Computed values

Formula; Space group; Case; Theory; Result
Ag3Pt; Pm-3m, #221; +1.5% (001) biaxial strain; DFT-PBEsol; lowest zone-center optical phonon frequency (negative if imaginary) 107.3 cm^-1
MoWS4; -; 2D sheet; DFT-r2SCAN; valence band maximum below the vacuum level 5.97 eV